Formula & System & Theory & Remark & Result \\
\hline
the reaction CHNH* → CH* + NH* on Si-terminated NiSi2(111) & - & r²SCAN+rVV10//rev-vdW-DF2 & not checked against measurements & reaction energy with each species adsorbed separately 0.81 eV \\
otherwise H-passivated Si(001)-2×1 surface & reaction GeH3* → GeH* + H2(g) (elimination from an adsorbed fragment; the group's H leaves with one of its own H atoms) at the two atoms of one dimer (Ge-GeH3 and Ge-H), 2.36 nm² surface cell & RPBE//r²SCAN+rVV10 & not checked against measurements & overall reaction energy, products separated 1.26 eV; reaction energy to the adsorbed products, before desorption 1.21 eV; desorption energy of the gas-phase product 0.05 eV \\
the reaction Ta(NH3)Cl5* → TaCl5* + NH3* on N-terminated ε-TaN(10-11) & - & RPBE//rev-vdW-DF2 & this method puts whole depositions too far uphill & reaction energy with each species adsorbed separately -0.94 eV \\
H-passivated Si(100)-2×1 with each dimer atom bonded to one H & reaction PCl3 → PCl2* + Cl* (opening one of the surface's Si-Si bonds), 1.18 nm² supercell & rev-vdW-DF2//r²SCAN+rVV10 & not checked against measurements & reaction energy to the adsorbed products relative to the separated reactants (annealed surface) -0.89 eV \\
clean arsenic-terminated silicon (001) surface, 2×1 & reaction P (adatom) + As (top layer) → P (top layer) + As (adatom) (an adatom's exchange into the top layer), 2.36 nm² surface cell & r²SCAN+rVV10 & not checked against measurements & reaction energy 0.76 eV; reaction energy for forming the product at the most favorable site found -0.25 eV \\
the reaction Al(iPr-amd)I* → Al(iPr-amd)* + I* on Al-terminated θ-CuAl2(001) & iPr-amd: N,N'-diisopropylacetamidinate & rev-vdW-DF2 & this method puts whole depositions too far uphill & reaction energy with each species adsorbed separately 0.20 eV \\
reaction Mo(CH2CHCH2)Cp(CO)2* → MoCp(CO)2* + CH2CHCH2* on Mo(111) & - & optB88-vdW//rev-vdW-DF2 & this method puts whole depositions too far uphill & reaction energy with each species adsorbed separately -1.54 eV \\
Ir(111) with 8.8 F per nm² on its terrace & etch step *IrF3 + *F → IrF4(g) (the Ir is an adatom, and takes F from the terrace), 1.02 nm² cell & r²SCAN+rVV10 & not checked against measurements & reaction energy to the adsorbed products, before desorption 0.54 eV; ΔE$_{r}$ to the lowest-energy adsorbed product found 0.48 eV \\
a-SiC:H with 42 at.% H (modeled as Si$_{40}$C$_{44}$H$_{60}$) & reaction Si-Si + NH3 → Si-NH2 + H-Si of one molecule with one Si-Si bond, minimum encountered when sampling such bonds & PBE0-D3(BJ) on r²SCAN+rVV10 geometries & the same calculation in r2SCAN+rVV10 missed its lab check on reaction energies; the glass is a bond-switching model & Δ$_{r}$E relative to the infinitely separated molecule and glass, negative if exoergic -0.29 eV \\
amorphous Ta$_{2}$O$_{5}$ with 4.7 OH per 100 Å² of surface & reaction O-H* + RuCp2 → O-Ru(C5H5)* + CpH (RuCp2 = bis(cyclopentadienyl)ruthenium), 1.27 nm² supercell & optB88-vdW//r²SCAN+rVV10 & not checked against measurements; one patch of a glass that a learned potential made; the slab has a lower form & energy change of reaction from isolated reactants to adsorbed products -0.44 eV; net reaction energy with reactants and products at infinite separation 1.03 eV; E$_{des}$ of the gaseous product 1.48 eV \\
the reaction MoCl* → Mo* + Cl* on Mo/N-terminated β-Mo2N(001) & - & rev-vdW-DF2 & this method puts whole depositions too far uphill & reaction energy with each species adsorbed separately 0.43 eV \\
clean GaN(10-10) & reaction Mg (adatom) + Ga (top layer) → Mg (top layer) + Ga (adatom) (an adatom's exchange into the top layer), 1.32 nm² cell & r²SCAN+rVV10 & not checked against measurements & reaction energy -0.97 eV \\